r2SCAN run on molecular O2 interstitial defect in amorphous InZnO (In/Zn = 1/2), at a site beside a void where it rests at charge 0 as a triplet O2 molecule, with O bonded to In at 2.38 Å, and O bonded to In at 2.57 Å (remark: a learned potential made the glass; not checked against measurements, and a related check on crystals missed; one site in one model; in a larger cell the conduction band may take its electrons) finished: effective correlation energy U = 0.87 eV
DD-PBE0 run on one N atom replacing one O atom in amorphous In-Ga-Zn oxide (In:Ga:Zn atomic ratio 2:1:1), site: O, original coordination: 4 In (2.10, 2.17, 2.19, 2.38 Å) (remark: a learned potential made the glass; not checked against measurements, and a related check on crystals missed; a single hole may be bound too weakly; one site in one model; includes a lasting rearrangement of the glass) finished: effective correlation energy U = -0.09 eV
HSE06 (relaxed in HSE06) run on O_i in a-In-Ga-Zn-O (In:Ga:Zn = 1:3:6), at a site where it rests at charge 0 as a peroxide ion, with O bonded to Ga at 1.94 Å, Ga at 1.97 Å, Zn at 2.35 Å, and O bonded to Zn at 2.06 Å, Zn at 2.32 Å, Zn at 2.49 Å (remark: a learned potential made the glass; not checked against measurements, and a related check on crystals missed; one site in one model; a lower form of another sort isn't counted) finished: effective correlation energy U = -0.83 eV
r2SCAN run on O_i in a-In-Ga-Zn-O (In:Ga:Zn = 4:2:3), at a site where it rests at charge 0 as a peroxide ion, with O bonded to Zn at 1.91 Å, Zn at 2.05 Å, and O bonded to In at 2.13 Å, In at 2.28 Å, In at 2.52 Å (remark: a learned potential made the glass; not checked against measurements, and a related check on crystals missed; a single hole may be bound too weakly; one site in one model) finished: effective correlation energy U = -1.00 eV